Simulation summary

* diffusion of the interstitial N in bulk tetragonal WSi2: PBEsol (remark: the same calculation in r2SCAN missed its lab check) diffusion barrier 0.86 eV
* ZrSiO4 (I41/amd, #141), Hf interstitial migration, path: the lowest for long-range travel along one line, charge +4: HSE06 (remark: not checked against measurements) activation energy for migration 1.08 eV, migration volume (positive if pressure raises the barrier) 3.1 Å³, rate of change of the diffusion barrier with equibiaxial tensile strain in the (001) plane -348 meV/%, slope of the hopping barrier versus tensile strain for uniaxial loading along [100] -166 meV/%
* NbB2 (P6/mmm, #191), Ti diffusion by exchange with a vacancy, on Nb's site, paired with a vacancy of Nb: RPBE on r2SCAN geometries (remark: not checked against measurements; activation energies built on it missed their lab check) activation energy for migration within the (001) plane 5.94 eV, Em (3D), upper bound 8.13 eV, highest saddle-point energy for solute jumps, relative to the most stable solute–vacancy pair 4.94 eV
* Nb4N3 (I4/mmm), Ta migration by the vacancy mechanism, on Nb's site, paired with a vacancy of Nb: optB86b-vdW on r2SCAN geometries (remark: not checked against measurements; activation energies built on it missed their lab check) activation energy for migration within the (001) plane 3.38 eV, Em (3D), upper bound 4.46 eV, highest saddle-point energy for solute jumps, relative to the most stable solute–vacancy pair 3.38 eV
* W2C (P-31m, #162), Zr diffusion by exchange with a vacancy, on W's site, paired with a vacancy of W: r2SCAN (remark: not checked against measurements; activation energies built on it missed their lab check) activation energy for migration within the (001) plane 3.12 eV, Em (3D), upper bound 3.17 eV, highest saddle-point energy for solute jumps, relative to the most stable solute–vacancy pair 2.66 eV
* diffusion of the interstitial O along the coincidence interface of tetragonal WSi2(110) with Ta-terminated WC-type TaN(0001), matched at 4:9 surface cells, rotated by 0.2°, TaN strained by 3.1% and 2.3%: PBEsol (remark: the same calculation in r2SCAN missed its lab check; an idealized interface) migration activation energy Ea,m parallel to [-111] 2.44 eV, migration energy in the plane, orthogonal to [-111] 2.44 eV, minimum migration barrier over directions, relative to the bulk value 1.48 eV, migration barrier in the easiest direction minus the bulk's, plus the segregation energy -2.59 eV
* W (Pm-3n, #223), Ag diffusion by exchange with a vacancy, on W's site, paired with a vacancy of W: optB86b-vdW on r2SCAN geometries (remark: not checked against measurements) activation energy for migration in three dimensions 2.98 eV, highest saddle-point energy for solute jumps, relative to the most stable solute–vacancy pair 1.76 eV, vacancy–solute binding energy, positive for attraction 0.37 eV
* (011) twin-boundary diffusion of interstitial C in MnP-type NiSi: r2SCAN (remark: not checked against measurements) migration activation energy Ea,m parallel to [100] 1.39 eV, migration activation energy Ea,m parallel to [01-1] 1.58 eV, minimum migration barrier over directions, relative to the bulk value 0.37 eV, migration barrier in the easiest direction minus the bulk's, plus the segregation energy -0.30 eV
* theta-TaN (P-6m2, #187), vacancy-assisted diffusion of substitutional C on N sites, path: the lowest for long-range travel within one plane: RPBE (remark: a doubtful electronic state; not checked against measurements) activation energy for migration 4.07 eV
* PtAl2 (Fm-3m), Rh migration by the vacancy mechanism, on Al's site, paired with a vacancy of Al: optB86b-vdW on r2SCAN geometries (remark: not checked against measurements; activation energies built on it missed their lab check) activation energy for migration in three dimensions 1.98 eV, highest saddle-point energy for solute jumps, relative to the most stable solute–vacancy pair 2.02 eV
* Ti2CN (I41/amd, #141), vacancy-assisted diffusion of substitutional In on Ti sites, an ordered alloy: optB86b-vdW on r2SCAN geometries (remark: not checked against measurements; activation energies built on it missed their lab check) activation energy for migration in three dimensions 4.25 eV, highest saddle-point energy for solute jumps, relative to the most stable solute–vacancy pair 1.94 eV
* Ni2Al3 (P-3m1, #164), Ag diffusion by exchange with a vacancy, on Ni's site, paired with a vacancy of Ni: r2SCAN (remark: not checked against measurements; the whole cell distorts, so it may depend on the cell's size; an upper bound; activation energies built on it missed their lab check) energy barrier for migration parallel to [001] 2.87 eV, Em (3D), upper bound 2.99 eV, highest saddle-point energy for solute jumps, relative to the most stable solute–vacancy pair 2.25 eV
* ZrSi2 (Cmcm), Cu migration by the interstitial mechanism, axes c < a < b: optB86b-vdW on r2SCAN geometries (remark: not checked against measurements) activation energy for migration within the (010) plane 2.23 eV, Em (3D), upper bound 3.95 eV, formation energy of the highest transition state for Cu migration, referenced to bulk Cu 2.97 eV
* wurtzite ZnO (P63mc, #186), vacancy-assisted diffusion of substitutional Be on Zn sites, path: the lowest for long-range travel, charge -2: HSE06 (remark: not checked against measurements) activation energy for migration 1.58 eV
* diffusion of the interstitial F along the (112)[1-10] symmetric tilt grain boundary in C11b MoSi2: r2SCAN (remark: not checked against measurements; some host atoms leave their sites in the lowest form) migration activation energy Ea,m parallel to [1-10] 1.56 eV
* MoP (P-6m2, #187), Hf diffusion by exchange with a vacancy, on Mo's site, paired with a vacancy of Mo: PBEsol on r2SCAN geometries (remark: not checked against measurements; a structure wasn't relaxed in its final electronic state; a saddle isn't fully relaxed; activation energies built on it missed their lab check) activation energy for migration within the (001) plane 4.15 eV, Em (3D), upper bound 5.67 eV, highest saddle-point energy for solute jumps, relative to the most stable solute–vacancy pair 3.27 eV
* Ni2Si (Pnma, #62), Ir diffusion by exchange with a vacancy, on Ni's site, paired with a vacancy of Ni, axes b < a < c: r2SCAN (remark: not checked against measurements; activation energies built on it missed their lab check) energy barrier for migration parallel to [010] 1.50 eV, upper estimate of the hopping barrier for two-dimensional migration within the (100) plane 2.16 eV, Em (3D), upper bound 2.37 eV, highest saddle-point energy for solute jumps, relative to the most stable solute–vacancy pair 1.50 eV
* VN (P-6m2), Ag migration by the vacancy mechanism, on N's site, paired with a vacancy of N: r2SCAN (remark: not checked against measurements; an upper bound; activation energies built on it missed their lab check) activation energy for migration within the (001) plane 3.42 eV, Em (3D), upper bound 3.90 eV, highest saddle-point energy for solute jumps, relative to the most stable solute–vacancy pair 1.35 eV
* hexagonal GaN, Fe interstitial migration, path: the lowest for long-range travel within one plane, charge +1: r2SCAN (remark: not checked against measurements) activation energy for migration 0.85 eV
* diffusion of the interstitial F in bulk fluorite NiSi2: PBEsol (remark: not checked against measurements) diffusion barrier 1.16 eV
* diffusion of the interstitial H along the coincidence interface of NiAl(110) with Ta-terminated WC-type TaN(0001), matched at 13:20 surface cells, rotated by 16.1°, TaN strained by 1.5% and -0.6%: PBEsol (remark: the same calculation in r2SCAN missed its lab check; an idealized interface) migration activation energy Ea,m parallel to [001] 0.61 eV, migration activation energy Ea,m parallel to [1-10] 0.61 eV, minimum migration barrier over directions, relative to the bulk value 0.05 eV, migration barrier in the easiest direction minus the bulk's, plus the segregation energy -0.77 eV
* ZrB2 (P6/mmm, #191), Nb interstitial migration: r2SCAN (remark: not checked against measurements) activation energy for migration within the (001) plane 1.41 eV, activation energy for migration in three dimensions 1.51 eV, energy of the true interstitial relative to the lowest-energy configuration, in which it occupies a host site 0.49 eV, diffusion barrier between interstitial sites, excluding paths that rest on a host atom's site 0.92 eV
* TaSi2 (P6222, #180), Rh interstitial migration: r2SCAN (remark: not checked against measurements) energy barrier for migration parallel to [100] 1.92 eV, activation energy for migration in three dimensions 2.24 eV, formation energy of the highest transition state for Rh migration, referenced to bulk Rh 4.15 eV
* zinc blende SiGe, Mn interstitial migration, an ordered alloy, path: the lowest for long-range travel, charge 0: r2SCAN (remark: an unconfirmed saddle; not checked against measurements) activation energy for migration 0.58 eV, migration volume (positive if pressure raises the barrier) 4.9 Å³, biaxial strain sensitivity of the activation energy for migration, (001) plane, tension positive, signed minimum over orientations -38 meV/%, strain derivative of the migration barrier for biaxial strain in the (001) plane (tensile positive), maximum over orientations -24 meV/%, lowest (signed) strain coefficient of the migration energy among orientations, under uniaxial tension along [110] -22 meV/%, largest (most positive) strain coefficient of the migration energy among orientations, under uniaxial tension along [110] -6 meV/%